{"formula": "isolated slab with 4 metal-atom layers built from bulk ferroelectric Pca21 Hf0.5Zr0.5O2 in the (011) orientation", "case": "1 × (F⁻ adsorbate on the positive side, substitutional F at an O site on the negative side) per 37 Å² cell, Hf and Zr occupying alternate planes, polar along c", "xc": "r2SCAN on r2SCAN+rVV10 geometries", "remark": "not checked against measurements", "surface formation energy (mean of both faces, relative to the crystal and free HF and H2O at 0 K) [J/m²]": 0.86, "excess energy over the bulk monoclinic (P21/c) polymorph and free HF and H2O molecules at 0 K [meV per cation]": 558.4, "parent-crystal ΔE vs. bulk monoclinic (P21/c) [meV per cation]": 54.6, "energy change relative to the clean slab per surface charge pair added, with HF uptake and H2O release (negative if favourable) [eV]": -4.290, "vacuum level offset ΔE_vac (positive polar face minus negative polar face) [eV]": 1.88}
{"formula": "vacuum-separated HfO2 (111) slab containing 2 cation planes and constructed from the cubic structure (space group Fm-3m)", "case": "adsorbate-free", "xc": "r2SCAN+rVV10", "remark": "not checked against measurements", "surface formation energy (mean of both faces) [J/m²]": 1.30, "E − E(bulk monoclinic P21/c) [meV per cation]": 1094.6, "parent-crystal ΔE vs. bulk monoclinic (P21/c) [meV per cation]": 203.1, "vacuum-level difference ΔE_vac between the two sides (absolute value) [eV]": 0.00}
{"formula": "free-standing (110) slab of tetragonal (P42/nmc) ZrO2 with 6 cation layers", "case": "orientation given for a 3.6 × 3.6 × 5.2 Å bulk cell, uncapped film at its equilibrium in-plane lattice constants, areas referred to the as-cut film", "xc": "one-shot HSE06 on r2SCAN+rVV10 orbitals and geometries", "remark": "not checked against measurements", "surface formation energy (mean of both faces) [J/m²]": 1.68, "E − E(bulk monoclinic P21/c) [meV per cation]": 558.4, "parent-crystal ΔE vs. bulk monoclinic (P21/c) [meV per cation]": 96.6}
{"formula": "NiSi2 (112)", "case": "fluorite structure, unreconstructed, terrace ending in a whole Si-Ni-Si layer, vicinal to (111), lowest-energy edge termination in PBEsol at midway chemical potentials, whose least coordinated atom is Si with 5 neighbours, stoichiometric", "xc": "DFT-PBEsol", "remark": "not checked against measurements", "surface formation energy [J/m²]": 1.52}
{"formula": "I41/amd TiO2 (anatase) as a freestanding (001) slab 6 cation layers thick", "case": "adsorbate-free", "xc": "one-shot HSE06 on r2SCAN+rVV10 orbitals and geometries", "remark": "not checked against measurements", "surface formation energy (mean of both faces) [J/m²]": 1.08}
{"formula": "ZrSi2 (011)", "sg": "Cmcm, #63", "case": "outer planes as cut: Zr/Si/Si/Zr at depths of 0.0/0.2/0.6/0.8 Å, axes: 3.7 × 14.8 × 3.7 Å", "xc": "optB88-vdW//rev-vdW-DF2", "remark": "not checked against measurements", "surface formation energy (at mid-range chemical potentials) [J/m²]": 1.84}
{"formula": "Ni2Al3 (0001)", "sg": "P-3m1, #164", "case": "outer planes as cut: Al/Ni/Al/Ni at depths of 0.0/1.0/1.7/2.4 Å, axes: 4.0 × 4.0 × 4.9 Å", "xc": "rev-vdW-DF2", "remark": "not checked against measurements", "surface formation energy [J/m²]": 1.82}
{"formula": "RhSi (011)", "sg": "Pnma, #62", "case": "outer planes as cut: Si2/Rh2/Rh2/Si2 at depths of 0.0/0.7/1.0/1.7 Å, axes: 5.6 × 3.1 × 6.4 Å", "xc": "RPBE//rev-vdW-DF2", "remark": "not checked against measurements", "surface formation energy [J/m²]": 1.29}